Calculated properties

| Compound | Symmetry | Case | Functional | Remark | Result |
|---|---|---|---|---|---|
| α-alumina | R-3c | point defect Sn_Al, charge 0, spin 1/2, about C3 symmetry, nucleus: Al with 6 O at 1.85 to 1.97 Å, 3.67 Å from the atom with the most spin, mean of 3 alike | PBEsol on HSE06 geometries | this charge is never the stable one; the isotropic part lacks core polarization | ²⁷Al Fermi contact coupling A_iso 5.01 MHz; ²⁷Al dipolar hyperfine coupling b (A_∥ = a_iso + 2b) 0.31 MHz |
| amorphous Si3N4 with 4.3 NH2 and 4.3 NH per nm² | - | reaction Mo(CO)6 → MoC6O6(NH2)* (in which the surface's Si-N bond parts, with what it took from the surface in brackets) at a full inhibitor layer of hexafluoroacetylacetone (enol) (bound by Hhfac + NH2* → C5HO2F6* + NH3; 1.7 per nm²), 1.16 nm² cell | r²SCAN+rVV10 | not checked against measurements; its edge-sharing tetrahedra may be unusually reactive; one patch of a glass that a learned potential made; the slab has a lower form | E_TS relative to the separated reactants 1.21 eV; activation barrier relative to the adsorbed state 1.74 eV; shift of the transition-state energy by the inhibitor, inhibited less uninhibited surface, each at its best site 0.21 eV; reaction energy to the adsorbed products, relative to the separated reactants -0.12 eV |
| hydrolytic Si–O cleavage facilitated by aqueous F⁻ in a Si(OSiH3)(OH)2-OSiH3 cluster representing SiO2 | - | associative pathway, 3 additional explicit waters, etchant concentration 1 mol/L | ωB97M-V/C-PCM//B3LYP-D4 | this method missed its lab check | G(INT3, adduct) − G(separated reactants) at 25 °C 61.9 kJ/mol; ΔG(isolated reactants → Si–O cleavage TS4) at 25 °C 65.6 kJ/mol; relative free energy of the product complex (PC) at 25 °C, with the sum of the isolated reactants set to zero 14.2 kJ/mol |
| O2 precursor or reactant on a fluorinated monoclinic ZrO2(-111) surface with 18.0 fluorine atoms per nm² | - | coverage 0.75 × 10¹⁴ cm⁻², molecular state | r²SCAN+rVV10 | the surface is metastable, as it has a lower form | Q_Bader(adsorbate), net 0.01 e; E_vac(after adsorption) − E_vac(before adsorption) -0.11 eV; absolute net spin population of the adsorbate from Hirshfeld analysis 1.97 μ_B |
| monoclinic (P21/c) HfO2 with Al on 12.5% of the cation sites, Si on 6.25% of the cation sites and compensating vacancies on 3.12% of the O sites | - | stress-free, one quasi-random Hf26Al4Si2O62 cell | DFT-HSE06 | not checked against measurements | orientationally averaged ε_∞ 4.00 |
| amorphous HfO2 with 6.7 OH per 100 Å² of surface | - | tetrakis(dimethylamido)hafnium adsorbed on a full inhibitor layer of bis(dimethylamino)dimethylsilane (bound by SiMe2(NMe2)2 + H* → SiC4H12N* + C2H7N; 1.7 per nm²), less one molecule per cell,, A = 1.19 nm², P = 10 Pa | transition-state theory on optB88-vdW//r²SCAN+rVV10 | not checked against measurements; one patch of a glass that a learned potential made; with estimated vibrations | log10 of the fractional coverage of physisorbed or chemisorbed intact molecules in equilibrium with the gas at 250 °C, not counting reactions -0.2 |
| dissociative (e,2e) reaction of gas-phase Hf(O)H leading to neutral HfO and the H⁺ ion | - | - | r²SCAN-D4//ωB97X-D3(BJ) | not checked against measurements | minimum energy thermochemically required for the reaction at 0 K 16.27 eV |
| the reaction HN(CH3)2* → N(CH3)2* + H* on Si-terminated Mo3Si(110) | - | - | harmonic transition-state theory on r²SCAN+rVV10//rev-vdW-DF2 | the same calculation in rev-vdW-DF2 missed its lab check on barriers | log10 of the forward rate constant in s⁻¹ at 200 °C 2.7; log10 of the forward rate constant in s⁻¹ at 300 °C 4.6; log10 of the forward rate constant in s⁻¹ at 400 °C 5.9; log₁₀(k_−1/s⁻¹), reverse step, per site with θ = 1 for each reacting adsorbate, T = 300 °C 5.7; base-10 logarithm of the reactive sticking coefficient at 300 °C -2.1 |